Computed values

Within ωB97M-V//ωB97X-D3(BJ), the gas-phase ligand exchange WOF4 + Si2H6 → WH(O)F3 + SiH3SiH2F (remark: not checked against measurements) is found to have a ΔH$_{r}$(T = 298 K) of 13.8 kJ/mol, a reaction Gibbs energy Δ$_{r}$G at 100 °C and 1 bar of 1.9 kJ/mol, a reaction Gibbs energy Δ$_{r}$G at 200 °C and 1 bar of -1.1 kJ/mol, a reaction Gibbs energy Δ$_{r}$G at 300 °C and 1 bar of -4.0 kJ/mol and a reaction Gibbs energy Δ$_{r}$G at 400 °C and 1 bar of -6.9 kJ/mol. Within rev-vdW-DF2//PBE0-D3(BJ), the gas-phase reaction SiBr3CH3 → SiBr2CH2 + HBr is found to have a ΔH$_{r}$(T = 298 K) of 308.7 kJ/mol. Within CCSD(T)//ωB97X-D3(BJ), the gas-phase abstraction pathway from MoO$_{2}$I$_{2}$ + SiCl$_{3}$ to MoO$_{2}$I + SiCl$_{3}$I (remark: the same calculation in ωB97M-V missed its lab check on transition metals' reaction enthalpies) is found to have a ΔH$_{r}$(T = 298 K) of -21.3 kJ/mol. the gas-phase reaction WOF4 → WOF3 + F was studied in ωB97M(2)//PBE0-D3(BJ), where its ΔH$_{r}$(T = 298 K) equals 537.4 kJ/mol. the silyl-transfer reaction MoOF$_{4}$ + Si$_{2}$H$_{6}$ → MoO(SiH$_{3}$)F$_{3}$ + SiH$_{3}$F in the gas phase was studied in PW6B95-D3(BJ)//ωB97X-D3(BJ) (remark: not checked against measurements), where its ΔH$_{r}$(T = 298 K) equals -36.5 kJ/mol. Within CCSD(T)//PBE0-D3(BJ), the gas-phase reaction PtCp2 + H2O → PtCp(OH) + CpH (remark: not checked against measurements) is found to have a 298 K reaction enthalpy of 111.2 kJ/mol. the gas-phase reaction SiCl3CH3 → SiCl2CH3 + Cl was studied in CCSD(T)//PBE0-D3(BJ) (remark: not checked against measurements), where its ΔH$_{r}$(T = 298 K) equals 464.1 kJ/mol. the gas-phase reaction Sc(OMe)3 + NH3 → Sc(NH2)(OMe)2 + MeOH was studied in ωB97M-V//PBE0-D3(BJ) (remark: not checked against measurements), where its 298 K reaction enthalpy equals 71.8 kJ/mol, its Gibbs energy change on reaction at 298 K and 1 bar equals 68 kJ/mol, its Gibbs energy change on reaction at 500 K and 1 bar equals 63 kJ/mol and its Gibbs energy change on reaction at 700 K and 1 bar equals 57 kJ/mol. Within PBE0-D3(BJ), the gas-phase reaction cyclo[C(CH3)(SiI3)CHCHCHCH] → cyclo[C(CH2)CHCHCHCH] + SiHI3 (remark: not checked against measurements) is found to have a ΔH$_{r}$(T = 298 K) of 148.4 kJ/mol and an entropy of reaction at 298 K and 1 bar of 177 J/(mol K). the gas-phase abstraction pathway from NbBr$_{5}$ + CH$_{3}$ to NbBr$_{4}$ + CH$_{3}$Br was studied in ωB97M-V//ωB97X-D3(BJ) (remark: this method missed its lab check on transition metals' reaction enthalpies), where its ΔH$_{r}$(T = 298 K) equals -111.2 kJ/mol, its reaction Gibbs energy Δ$_{r}$G at 100 °C and 1 bar equals -118.9 kJ/mol, its reaction Gibbs energy Δ$_{r}$G at 200 °C and 1 bar equals -120.2 kJ/mol, its reaction Gibbs energy Δ$_{r}$G at 300 °C and 1 bar equals -121.1 kJ/mol and its reaction Gibbs energy Δ$_{r}$G at 400 °C and 1 bar equals -121.8 kJ/mol. the gas-phase reaction Si(CH3)3(N(CH3)2) → SiH(CH3)3 + CH3NCH2 was studied in CCSD(T)//PBE0-D3(BJ) (remark: not checked against measurements), where its ΔH$_{r}$(T = 298 K) equals 144.8 kJ/mol. Within r2SCAN-D4//ωB97X-D3(BJ), the gas-phase ligand exchange Rh(acac)(cod) + Si2H6 → RhH(cod) + CH3C(O)CHC(CH3)OSiH2SiH3 (acac: acetylacetonate, cod: 1,5-cyclooctadiene) (remark: not checked against measurements) is found to have a ΔH$_{r}$(T = 298 K) of 160.3 kJ/mol. the gas-phase reaction WO2I2 → WO2I + I was studied in RPBE//PBE0-D3(BJ) (remark: not checked against measurements), where its ΔH$_{r}$(T = 298 K) equals 288.0 kJ/mol. the gas-phase reaction AlCl2(NHMe) → AlHCl2 + HN=CH2 was studied in CCSD(T)//PBE0-D3(BJ) (remark: not checked against measurements), where its 298 K reaction enthalpy equals 194.9 kJ/mol. Within ωB97M-V//ωB97X-D3(BJ), the gas-phase ligand exchange AlH(CH3)2 + AlH(CH3)2 → AlH2(CH3) + Al(CH3)3 (remark: not checked against measurements) is found to have a ΔH$_{r}$(T = 298 K) of 0.5 kJ/mol, a reaction Gibbs energy Δ$_{r}$G at 100 °C and 1 bar of 4.7 kJ/mol, a reaction Gibbs energy Δ$_{r}$G at 200 °C and 1 bar of 5.8 kJ/mol, a reaction Gibbs energy Δ$_{r}$G at 300 °C and 1 bar of 7.0 kJ/mol and a reaction Gibbs energy Δ$_{r}$G at 400 °C and 1 bar of 8.1 kJ/mol. Within CCSD(T)//PBE0-D3(BJ), the gas-phase reaction ZnHMe → Zn + CH4 (remark: not checked against measurements) is found to have a 298 K reaction enthalpy of -27.0 kJ/mol.